r2SCAN meta-GGA run on BeGeN2 (space group I-42d) finished: net magnetization = 0.00 μB per atom